Calculated properties

With strained cells' levels (r2SCAN, without spin-orbit coupling), we obtain for BiO2 [C2/c] an electrons' deformation potential of 4.4 eV.